N-type carriers in C2Cs2Pd (No. 164) was studied in HSE06+SOC, where its thermopower at 600 K for a doping level of 1e+18 cm⁻³ equals -677 μV/K, its thermopower at 600 K for a doping level of 1e+19 cm⁻³ equals -480 μV/K, its thermopower at 600 K for a doping level of 1e+20 cm⁻³ equals -287 μV/K and its thermopower at 600 K for a doping level of 1e+21 cm⁻³ equals -115 μV/K.
Within r2SCAN+U, AuCuNiO4 (No. 74) (T/K = 600) is found to have an upper cut-off frequency enclosing 50% of the integrated spectral thermal conductivity κ(ω) for 100 nm grains of 64 cm⁻¹ and an upper cut-off frequency enclosing 90% of the integrated spectral thermal conductivity κ(ω) for 100 nm grains of 232 cm⁻¹.